First-principles data

PET-MAD run on HgAl4 [P2_1/m, #11], (001) facet finished: ΔE_ads of undissociated H2O (relaxed and computed with an ML potential) = -0.20 eV